Computed values

MoBiF6 in R-3
functional: PBEsol
bulk modulus: 9 GPa

TiO2(B) in C2/m, Se substituting for O (site 2 of 4), 1 in 24
functional: HSE06
theoretical widest gap near the Fermi level: 2.153 eV
theoretical gap between filled and empty levels: 2.153 eV
experiment: TiO2 (TiO2 (B), C2/m): band gap 3.0 eV (n-type)

PbSnSTe(010) surface in Cm, t_film = 8.6 Å
functional: PET-OMat-S (machine-learned potential)
surface energy: 0.16 J/m2

TiNbMo4 in Cmmm
functional: PET-OMat-S (machine-learned potential)
formation energy: -0.13 eV/atom

Ba2Mg6In in C2/m, Sr dopant on a Ba site, 1 out of 8
functional: r²SCAN
density of states within about 0.4 eV of the Fermi level: 0.561 states/eV per atom

CuInTe2 in I-42d, Tl dopant on an In site, 1 out of 10
functional: PBEsol
substitution energy: 0.59 eV

HfZrAg(100) surface in P4/nmm, t_film = 4.6 Å
functional: HSE12
work function: 3.32 eV

TiNiCuAl in Imm2
functional: HSE06
volume: 13.0 Å³/atom